Simulation summary

Q: What does DFT-PBE give for Ta$_2$O$_5$ in Pmmn ((001)-plane biaxial strain: -1%)?
A: The longest center-to-vertex distance in the Ta coordination polyhedron is 2.202 Å and the out-of-plane strain normal to (001) is 0.624 %.